First-principles data

## Y2GeO5 (C2/c), -1.2% biaxial strain in the (100) plane
PBEsol results
strain energy: 1.719 meV per atom
average in-plane stress (tensile positive): -1.378 GPa

## In3GaTe2Se2, sheet, -1% uniaxial strain in its plane, at right angles to a shortest lattice vector
PET-OMAD-S (machine-learned potential) results
strain energy: 0.469 meV per atom
σ_2D (uniaxial, tensile positive): -0.415 N/m